When Ni3SnPbS2 (R-3m) is calculated with AM05, the E_mix (ref. Ni3Pb2S2 and Ni3Sn2S2, both R-3m) is 6.540 meV atom⁻¹.